DFT results

According to HSE06 on r²SCAN geometries, an O atom (bonded to 2 In and 1 Zn at 1.91 to 2.06 Å) in InGaZnO4 in the amorphous phase (sample 1, generated by quenching, no defect introduced) (remark: such values missed their lab check; a learned potential made the glass) has a ¹⁷O quadrupolar coupling constant C_Q of 6.41 MHz.

According to HSE06 on r²SCAN geometries, an O atom (bonded to 3 Ga; 3.84 Å from the defect) at an O vacancy holding two H (charge +2; as one H on metal and a hydroxyl; the missing O was bonded to 4 Ga; nearest metals Ga at 1.8 Å, Ga at 2.1 Å, Ga at 2.2 Å, Ga at 2.4 Å and Ga at 3.3 Å) in Ga2O3 in the amorphous phase (remark: such values missed their lab check; a learned potential made the glass) has a ¹⁷O quadrupolar coupling constant C_Q of 4.55 MHz.